Simulation summary

Ga6Al2P2SiSb5 (P1), near configuration by hybrid DFT (HSE06) → calculated largest spacing between adjacent energy levels near the Fermi level 0.508 eV, calculated energy of the lowest unoccupied state relative to the highest occupied state 0.000 eV
Cs2YbCl4 (I4/mmm), Vac(Cl)⁰ (next to 1 Yb), periodic cell with 35 atoms by HISS (remark: doubtful) → calculated largest spacing between adjacent energy levels near the Fermi level 1.932 eV
LiSrP (P63/mmc) by DD-RSH-CAM → calculated largest spacing between adjacent energy levels near the Fermi level 2.236 eV, calculated energy of the lowest unoccupied state relative to the highest occupied state 2.236 eV
rhombohedral BaTiO3 (R3m), Cu substituting for Ti, 1 in 9 by r2SCAN50 (remark: doubtful: the run may have ended in a false, metastable or unconverged electronic or spin state) → calculated largest spacing between adjacent energy levels near the Fermi level 3.268 eV, calculated energy of the lowest unoccupied state relative to the highest occupied state 0.000 eV, max. atomic spin moment m_s 1.321 μB; vs lab value: undoped BaTiO3 (P4mm): band gap 3.25 eV